DFT results

## tetragonal LiCoAl2 (P4/mmm, no. 123)
PBE results
calculated density: 3.76 g/cm3
cohesive energy: 3.73 eV/atom
density of states at the Fermi energy: 0.28 per eV per atom

## Na2NiS2 (Ibam)
r2SCAN+rVV10 results
ΔEf: -0.92 eV/atom

## cubic Rb3TlF6 (Fm-3m, no. 225)
r2SCAN0 results
ΔEf: -2.63 eV/atom

## tetragonal CaGeN2 (I-42d, no. 122)
r2SCANh results
computed band gap: 4.09 eV

## orthorhombic CuBe2AlSe4 (P2221, no. 17)
HSE06 results
magnetization M: 0.00 μB per atom

## Na4Pb3O8 (R-3m)
r²SCAN results
computed band gap: 1.02 eV

## orthorhombic TaW5BeGe (Pmm2, no. 25)
r²SCAN results
calculated density: 16.28 g/cm3
E_hull (compound itself excluded from the hull): 200 meV per atom
cohesive energy: 6.87 eV/atom
density of states at the Fermi energy: 0.28 per eV per atom

## orthorhombic YPd2Pt (Cmcm, no. 63)
r²SCAN results
calculated density: 11.87 g/cm3
E_hull (compound itself excluded from the hull): 34 meV per atom
cohesive energy: 5.42 eV/atom
density of states at the Fermi energy: 0.45 per eV per atom

## rhombohedral EuSi(BO3)2 (R-3, no. 148)
r²SCAN results
remark: the magnetic order is undecided
maximum on-site magnetic moment: 6.78 μ_B
net magnetization: 0.80 T
lowest energy among non-FM spin configurations, referenced to FM: 0.0 meV per magnetic atom

## hexagonal Sc3Hf3NiGa2 (P-62m, no. 189)
PBE results
compression modulus: 88 GPa

## tetragonal Tl2Cd3Se4 (P42/nnm, no. 134)
r2SCAN+rVV10 results
calculated density: 6.97 g/cm3
E_hull (compound itself excluded from the hull): 89 meV per atom
cohesive energy: 2.70 eV/atom

## orthorhombic Li2PbO2 (Pmn21, no. 31), spin polarisation off
r²SCAN results
ΔEf: -1.66 eV/atom

## monoclinic Sr3Ni2O4(PO4)2 (C2/m, no. 12)
r2SCAN+U results
calculated density: 4.43 g/cm3
E_hull (compound itself excluded from the hull): 65 meV per atom
density of states at the Fermi energy: 0.32 per eV per atom

## rhombohedral Na4(N3)I3 (R-3m, no. 166)
PBE results
magnetization M: 0.00 μB per atom

## rhombohedral Ac2SnI2 (R-3m, no. 166)
HSE06 results
computed band gap: 0.69 eV

## tetragonal Li2MnCl6 (P42/mnm, no. 136)
PBE results
computed band gap: 0.85 eV

## orthorhombic KHgCl3 (Pnma, no. 62)
r2SCAN+rVV10 results
average volume per atom: 26.0 Å3/atom

## triclinic Na3LiSiO4 (P1, no. 1)
a learned potential, on a structure that the potential relaxed and DFT didn't results
MLIP-relaxed volume (no DFT relaxation): 12.50 Å3/atom
MLIP formation energy (MLIP-relaxed structure, no DFT relaxation): -2.391 eV/atom
MLIP energy above competing phases (MLIP-relaxed structure, no DFT relaxation): 74 meV per atom

## rhombohedral MgPtO3 (R-3, no. 148)
r2SCAN+rVV10 results
ΔEf: -1.62 eV/atom

## rhombohedral La3SbO3F3 (R-3m, no. 166)
r2SCAN with spin-orbit coupling results
r²SCAN spin-splitting energy ΔE at the VBM: 0.000 meV
r2SCAN Rashba coefficient αR at the valence band maximum: 0.00 eV Å
CB-edge spin splitting Δc from r2SCAN: 0.000 meV
r²SCAN conduction-band-edge Rashba constant: 0.00 eV Å
ΔE_valley (VBM, r2SCAN): 0.000 meV

## orthorhombic VO (Amm2, no. 38), double counting: following, kelvin: 600
PBEsol+DMFT at 600 K, paramagnetic results
paramagnetic DMFT band gap: 1.8 eV
maximum persistent local magnetic moment along one axis in the paramagnetic state (DMFT): 2.8 μ_B
largest instantaneous local magnetic moment along one axis from DMFT: 2.92 μ_B

## cubic Tm2ZnIn (Fm-3m, no. 225)
r²SCAN results
average volume per atom: 23.3 Å3/atom

## tetragonal EuAl2H8 (I-4, no. 82)
r²SCAN results
magnetization M: 0.64 μB per atom

## orthorhombic KFeOSe (Ima2, no. 46)
r²SCAN results
average volume per atom: 22.0 Å3/atom